Relaxed structures from a DFT study of these cases:
- tricarbonyl(trimethylenemethane)ruthenium adsorbed on a full inhibitor layer of (dimethylamino)trimethylsilane (bound by SiMe3(NMe2) + H* → SiC3H9* + C2H7N; 3.3 per nm²) on Si0.5Ge0.5(100), with OH on each dimer's Si and H on its Ge, on alternate sides of the row
- the reaction Ge-H* + Ru(tmm)(CO)3 → Ge-Ru(CO)3(tmm·H)* (Ru(tmm)(CO)3 = tricarbonyl(trimethylenemethane)ruthenium) at a full inhibitor layer of (dimethylamino)trimethylsilane (bound by SiMe3(NMe2) + H* → SiC3H9* + C2H7N; 3.3 per nm²) on Si0.5Ge0.5(100), with OH on each dimer's Si and H on its Ge, on alternate sides of the row
- the reaction Ru(tmm)(CO)3 → Ru(tmm)(CO)2* + CO (Ru(tmm)(CO)3 = tricarbonyl(trimethylenemethane)ruthenium) at a full inhibitor layer of (dimethylamino)trimethylsilane (bound by SiMe3(NMe2) + H* → SiC3H9* + C2H7N; 3.3 per nm²) on Si0.5Ge0.5(100), with OH on each dimer's Si and H on its Ge, on alternate sides of the row
- tricarbonyl(trimethylenemethane)ruthenium adsorbed on a full inhibitor layer of (dimethylamino)trimethylsilane (bound by SiMe3(NMe2) + H* → SiC3H9* + C2H7N; 3.3 per nm²), less one molecule per cell, on Si0.5Ge0.5(100), with OH on each dimer's Si and H on its Ge, on alternate sides of the row
- the reaction Ge-H* + Ru(tmm)(CO)3 → Ge-Ru(CO)3(tmm·H)* (Ru(tmm)(CO)3 = tricarbonyl(trimethylenemethane)ruthenium) at a full inhibitor layer of (dimethylamino)trimethylsilane (bound by SiMe3(NMe2) + H* → SiC3H9* + C2H7N; 3.3 per nm²), less one molecule per cell, on Si0.5Ge0.5(100), with OH on each dimer's Si and H on its Ge, on alternate sides of the row
- the reaction O-H* + Ru(tmm)(CO)3 → O-Ru(CO)3(tmm·H)* (Ru(tmm)(CO)3 = tricarbonyl(trimethylenemethane)ruthenium) at a full inhibitor layer of (dimethylamino)trimethylsilane (bound by SiMe3(NMe2) + H* → SiC3H9* + C2H7N; 3.3 per nm²), less one molecule per cell, on Si0.5Ge0.5(100), with OH on each dimer's Si and H on its Ge, on alternate sides of the row
- the reaction Ru(tmm)(CO)3 → Ru(tmm)(CO)2* + CO (Ru(tmm)(CO)3 = tricarbonyl(trimethylenemethane)ruthenium) at a full inhibitor layer of (dimethylamino)trimethylsilane (bound by SiMe3(NMe2) + H* → SiC3H9* + C2H7N; 3.3 per nm²), less one molecule per cell, on Si0.5Ge0.5(100), with OH on each dimer's Si and H on its Ge, on alternate sides of the row

They can include metastable forms and reference structures, such as a clean host or a free molecule. Learned potentials proposed many of the starting structures, and made any amorphous part.

A slab (C15Ge28H54O6RuSi31), relaxed in r2SCAN+rVV10 with the first 32 atoms held:
135
Lattice="11.0667 0 0 0 11.0667 0 0 0 30" pbc="T T F"
H 3.598 0.842 6.015
H 9.121 0.841 6.005
H 4.704 1.916 6.021
H 10.257 1.954 6.036
H 0.807 3.582 6.037
H 6.372 3.599 6.016
H 1.93 4.685 6.029
H 7.483 4.721 6.046
H 9.133 6.326 6.044
H 3.584 6.371 6
H 4.724 7.489 6.036
H 10.237 7.505 6.044
H 0.831 9.102 6.049
H 6.342 9.119 6.042
H 1.928 10.234 6.016
H 7.467 10.225 6.018
Ge 2.767 0 6.959
Ge 8.3 0 6.959
Si 0 2.767 6.959
Ge 5.533 2.767 6.959
Ge 2.767 5.533 6.959
Si 8.3 5.533 6.959
Si 0 8.3 6.959
Si 5.533 8.3 6.959
Si 1.383 1.383 8.343
Ge 6.917 1.383 8.343
Si 4.15 4.15 8.343
Ge 9.683 4.15 8.343
Si 1.383 6.917 8.343
Si 6.917 6.917 8.343
Ge 4.15 9.683 8.343
Ge 9.683 9.683 8.343
Si 2.72 2.81 9.669
Si 0.044 5.517 9.703
Ge 5.537 5.531 9.729
Ge 2.754 8.278 9.738
Si 8.258 8.304 9.685
Si 5.549 11.047 9.712
Ge 0.002 0.042 9.769
Ge 8.335 2.738 9.783
Ge 4.112 1.386 10.974
Ge 9.657 6.904 10.992
Si 1.361 4.13 11.125
Si 6.943 4.155 11.067
Si 1.404 9.693 11.066
Si 9.711 1.401 11.23
Ge 4.159 6.925 11.22
Ge 6.911 9.668 11.162
Ge 5.529 2.766 12.359
Si 8.282 5.541 12.372
Ge 11.053 8.321 12.375
Si 2.776 11.063 12.36
Si 0.033 2.772 12.574
Ge 2.717 5.495 12.6
Si 5.544 8.314 12.631
Ge 8.339 11.056 12.635
Si 1.442 1.288 13.81
Si 6.964 6.836 13.844
Si 4.11 9.788 13.844
Ge 6.813 1.418 13.938
Ge 4.221 4.094 13.921
Ge 9.657 4.25 13.873
Ge 1.278 6.964 13.941
Si 9.789 9.626 13.921
Ge 3.225 2.219 15.109
Ge 7.768 3.321 15.104
Si 6.07 5.04 15.12
Ge 8.784 7.788 15.076
Ge 2.284 8.87 15.071
Si 0.56 10.567 15.092
Si 4.952 0.505 15.155
Si 10.521 6.06 15.21
H 8.606 0.279 15.948
H 10.704 2.718 16.094
H 2.928 6.022 16.068
H 5.328 8.228 16.326
H 2.785 2.587 16.523
H 8.322 8.161 16.492
H 2.64 8.619 16.54
H 8.068 3.032 16.579
O 5.791 5.305 16.712
O 0.364 10.895 16.686
O 5.261 0.121 16.782
O 10.849 5.686 16.764
H 5.632 10.303 16.912
C 8.685 0.212 17.039
C 3.056 5.905 17.147
C 10.753 2.528 17.17
H 8.524 10.231 17.307
H 7.865 0.8 17.446
H 2.766 4.884 17.407
C 5.353 7.994 17.397
H 0.691 2.793 17.505
Si 10.387 0.757 17.579
H 10.051 3.213 17.646
H 2.354 6.586 17.63
Si 4.806 6.227 17.669
H 8 6.132 17.849
H 6.378 8.123 17.757
H 10.032 8.547 17.934
H 4.707 8.693 17.929
H 0.675 8.261 18.237
Si 10.449 6.127 18.319
C 10.734 7.953 18.523
C 8.654 5.728 18.624
H 8.462 4.654 18.681
H 7.22 1.907 18.881
C 3.397 2.021 18.901
Ru 4.631 0.621 18.996
O 2.664 2.895 19.09
C 3.34 10.333 19.149
H 7.217 10.439 19.172
C 10.675 0.471 19.389
C 5.022 5.742 19.448
O 2.568 9.519 19.421
H 0.296 4.123 19.492
H 1.479 5.424 19.484
C 6.395 1.927 19.582
H 4.635 4.735 19.617
C 0.414 5.204 19.559
H 8.35 6.168 19.579
H 10.602 8.225 19.574
H 0.61 0.799 19.677
H 10.569 10.49 19.667
H 6.064 5.773 19.764
H 6.111 2.906 19.945
C 6.39 10.566 19.861
H 9.955 1.053 19.973
H 4.45 6.424 20.085
C 6.136 0.794 20.403
H 6.119 9.696 20.447
H 0.084 5.511 20.557
C 4.878 0.876 21.109
H 4.561 1.841 21.487
H 4.56 0.024 21.698
